{"formula": "Si-alloyed anatase TiO2 with 1 Si on the Ti sublattice per 8 formula units", "case": "(101) film coherently strained by 0% in plane, P-42m, crystal frame of undistorted anatase", "xc": "r2SCAN+rVV10", "remark": "this method missed its lab check; r2SCAN+rVV10 missed a lab check of how strain shifts anatase's soft mode", "frequency of the a-polarised soft phonon [cm⁻¹]": 273, "polar soft-mode frequency ω_SM along b [cm⁻¹]": 273, "ω_soft (E ∥ c) [cm⁻¹]": 240, "soft-mode dielectric strength normalised to the sum over all polar phonons (E ∥ a)": 0.32, "relative weight of the soft mode in the phonon part of the permittivity (E ∥ b)": 0.33, "relative contribution of the soft mode to the lattice dielectric constant along c": 0.11}
{"formula": "anatase-phase TiO2 with 4 Al substituted for Ti and 2 O atoms removed in a cell of 12 formula units", "case": "space group C2/c, lowest-energy configuration sampled, fully relaxed at zero pressure, a ≤ b in the parent anatase frame", "xc": "r2SCAN+rVV10", "remark": "this method missed its lab check", "frequency of the a-polarised soft phonon [cm⁻¹]": 206, "polar soft-mode frequency ω_SM along b [cm⁻¹]": 321, "ω_soft (E ∥ c) [cm⁻¹]": 355, "soft-mode dielectric strength normalised to the sum over all polar phonons (E ∥ a)": 0.22, "relative weight of the soft mode in the phonon part of the permittivity (E ∥ b)": 0.34, "relative contribution of the soft mode to the lattice dielectric constant along c": 0.13}
{"formula": "perovskite SrTiO3 with 1 Ba for Sr in 4 formula units", "case": "(001) film at 0% biaxial strain, space group Pm, pseudocubic axes a ≤ b", "xc": "LDA", "remark": "the same calculation in r2SCAN+rVV10 missed its lab check; for one orientation of the dopants; the cell is polar, so this may be a frozen ferroelectric's response; its symmetry isn't settled; r2SCAN+rVV10 missed a lab check of how strain shifts anatase's soft mode; omits the quantum motion that keeps real SrTiO3 non-polar", "frequency of the a-polarised soft phonon [cm⁻¹]": 68, "polar soft-mode frequency ω_SM along b [cm⁻¹]": 68, "ω_soft (E ∥ c) [cm⁻¹]": 62, "soft-mode dielectric strength normalised to the sum over all polar phonons (E ∥ a)": 0.57, "relative weight of the soft mode in the phonon part of the permittivity (E ∥ b)": 0.57, "relative contribution of the soft mode to the lattice dielectric constant along c": 0.90}
{"formula": "perovskite (SrTiO3)_8 containing 4 substitutional Ca at Sr positions", "case": "orthorhombic Pmm2, single special quasirandom structure, stress-free, pseudocubic axes a ≤ b ≤ c", "xc": "PBEsol", "remark": "the same calculation in r2SCAN+rVV10 missed its lab check; the perovskite cell's tilts and polarity may come from its cation order; the cell is polar, so this may be a frozen ferroelectric's response; omits the quantum motion that keeps real SrTiO3 non-polar", "frequency of the a-polarised soft phonon [cm⁻¹]": 100, "polar soft-mode frequency ω_SM along b [cm⁻¹]": 42, "ω_soft (E ∥ c) [cm⁻¹]": 53, "soft-mode dielectric strength normalised to the sum over all polar phonons (E ∥ a)": 0.34, "relative weight of the soft mode in the phonon part of the permittivity (E ∥ b)": 0.79, "relative contribution of the soft mode to the lattice dielectric constant along c": 0.11}
{"formula": "rutile TiO2 supercell (8 formula units) with 2 Sc substituting for Ti and 2 Cl for O", "case": "lowest arrangement found, stress-free, space group Imma, the ideal rutile cell's axes a ≤ b", "xc": "LDA", "remark": "the same calculation in r2SCAN+rVV10 missed its lab check; undoped rutile TiO2 comes out much too soft", "frequency of the a-polarised soft phonon [cm⁻¹]": 90, "polar soft-mode frequency ω_SM along b [cm⁻¹]": 90, "ω_soft (E ∥ c) [cm⁻¹]": 221, "soft-mode dielectric strength normalised to the sum over all polar phonons (E ∥ a)": 0.18, "relative weight of the soft mode in the phonon part of the permittivity (E ∥ b)": 0.18, "relative contribution of the soft mode to the lattice dielectric constant along c": 0.23}
{"formula": "aluminum- and antimony-doped TiO2 anatase (1 Al and 1 Sb in place of titanium in 8 formula units)", "case": "space group P-42m, lowest-energy configuration sampled, fully relaxed at zero pressure, a ≤ b in the parent anatase frame", "xc": "LDA", "remark": "the same calculation in r2SCAN+rVV10 missed its lab check", "frequency of the a-polarised soft phonon [cm⁻¹]": 261, "polar soft-mode frequency ω_SM along b [cm⁻¹]": 261, "ω_soft (E ∥ c) [cm⁻¹]": 382, "soft-mode dielectric strength normalised to the sum over all polar phonons (E ∥ a)": 0.37, "relative weight of the soft mode in the phonon part of the permittivity (E ∥ b)": 0.37, "relative contribution of the soft mode to the lattice dielectric constant along c": 0.41}
{"formula": "Ca4Sn3O10 member of the Ruddlesden-Popper homologous series", "case": "SG P21/c, stress = 0, ideal RP axes a ≤ b", "xc": "PBEsol", "remark": "the same calculation in r2SCAN+rVV10 missed its lab check; the Ruddlesden-Popper cell can't hold tilts that may lower it", "frequency of the a-polarised soft phonon [cm⁻¹]": 294, "polar soft-mode frequency ω_SM along b [cm⁻¹]": 294, "ω_soft (E ∥ c) [cm⁻¹]": 152, "soft-mode dielectric strength normalised to the sum over all polar phonons (E ∥ a)": 0.15, "relative weight of the soft mode in the phonon part of the permittivity (E ∥ b)": 0.15, "relative contribution of the soft mode to the lattice dielectric constant along c": 0.15}
{"formula": "rutile TiO2/SnO2 (101) superlattice", "case": "period of 1 + 1 cation planes, relaxed to zero stress, Pc symmetry, axes referred to ideal rutile", "xc": "PBEsol", "remark": "the same calculation in r2SCAN+rVV10 missed its lab check; the cell is polar, so this may be a frozen ferroelectric's response; undoped rutile TiO2 comes out much too soft", "frequency of the a-polarised soft phonon [cm⁻¹]": 156, "polar soft-mode frequency ω_SM along b [cm⁻¹]": 109, "ω_soft (E ∥ c) [cm⁻¹]": 340, "soft-mode dielectric strength normalised to the sum over all polar phonons (E ∥ a)": 0.12, "relative weight of the soft mode in the phonon part of the permittivity (E ∥ b)": 0.22, "relative contribution of the soft mode to the lattice dielectric constant along c": 0.54}